ordered Ba₀.₅Ca₀.₅AuAs(11-20) slab (space group P-3m1), 4.5 Å film
functional: MS1
remark: doubtful: it includes the strain energy of another functional's geometry
surface energy σ: 0.78 J/m^2

CoGe(100) slab (space group Pnma), 8.0 Å film
functional: SevenNet-l3i5 (machine-learned potential)
surface energy σ: 1.72 J/m^2

Sr2CaZn9 (space group C2/m), (100) surface, 13.5 Å film
functional: r2SCAN+SOC
remark: doubtful: it includes the strain energy of another functional's geometry
surface energy σ: 0.67 J/m^2

Rh₄Ir₅(001) slab (space group I4/mmm), 3.8 Å film
functional: PBEsol
surface energy σ: 3.10 J/m^2

Ir₂Cr(10-10) slab (space group P-62m), 6.2 Å film
functional: r2SCAN
remark: doubtful: it includes the strain energy of another functional's geometry
surface energy σ: 2.28 J/m^2

AgPd₆Fe₂(100) slab (space group C2/m), 8.1 Å film
functional: PET-OMat-S (machine-learned potential)
surface energy σ: 1.57 J/m^2

Ni₂HfAs₂(11-20) slab (space group P-3m1), 7.9 Å film
functional: HSE06
remark: doubtful: it includes the strain energy of another functional's geometry
surface energy σ: 1.29 J/m^2

PdSe(101) slab (space group P4₂/mmc), 12.7 Å film
functional: LDA
remark: doubtful: it includes the strain energy of another functional's geometry
surface energy σ: 0.62 J/m^2

Cd₂MgSSe₂(11-20) slab (space group P3m1), 3.9 Å film
functional: HISS+SOC
remark: doubtful: it includes the strain energy of another functional's geometry
surface energy σ: 0.30 J/m^2

NiPt₃W(010) slab (space group C2/c), 13.7 Å film
functional: WC
remark: doubtful: it includes the strain energy of another functional's geometry
surface energy σ: 2.76 J/m^2

MgZn2O3 (space group P-3m1), (10-10) surface, 10.4 Å film
functional: rigid-ion Morse (force field)
surface energy σ: 2.81 J/m^2

Rh₂MnZr(110) slab (space group Fm-3m), 6.6 Å film
functional: HSE06
remark: doubtful: it includes the strain energy of another functional's geometry
surface energy σ: 1.97 J/m^2

Au₅Ba(10-10) slab (space group P6/mmm), 12.0 Å film
functional: SevenNet-l3i5 (machine-learned potential)
surface energy σ: 0.60 J/m^2

RuSb (space group Pnma), (010) surface, 7.6 Å film
functional: PBEsol
surface energy σ: 1.70 J/m^2

Ag₂AuSr(11-20) slab (space group R3m), 7.0 Å film
functional: PET-OMat-S (machine-learned potential)
surface energy σ: 0.64 J/m^2

TaW (space group Fd-3m), (110) surface, 6.8 Å film
functional: HSE06
remark: doubtful: it includes the strain energy of another functional's geometry
surface energy σ: 3.22 J/m^2

SrCaInN (space group Cmcm), (001) surface, 7.4 Å film
functional: PET-MAD-S 1.6 (machine-learned potential)
surface energy σ: 0.66 J/m^2

Co2PtNi4 (space group Imm2), (010) surface, 5.2 Å film
functional: EAM (force field)
surface energy σ: 2.14 J/m^2

Al₅FeRu₄(110) slab (space group P4/mmm), 8.4 Å film
functional: r2SCAN
remark: doubtful
surface energy σ: 2.25 J/m^2

ZnRu₂Y₃(110) slab (space group P4/mmm), 9.6 Å film
functional: HSE06
remark: doubtful: it includes the strain energy of another functional's geometry
surface energy σ: 1.47 J/m^2

AlCuPt₂(100) slab (space group I4/mmm), 9.9 Å film
functional: PBEsol
surface energy σ: 2.18 J/m^2

AlGa₄La(110) slab (space group Cmcm), 8.6 Å film
functional: PBEsol
surface energy σ: 0.76 J/m^2

Rh₂Ta(010) slab (space group Cmmm), 6.0 Å film
functional: rev-vdW-DF2
remark: doubtful: it includes the strain energy of another functional's geometry
surface energy σ: 2.96 J/m^2

ordered Cd₀.₂Zn₀.₈O(100) slab (space group I-4), 11.0 Å film
functional: HSE03
remark: doubtful: it includes the strain energy of another functional's geometry
surface energy σ: 1.45 J/m^2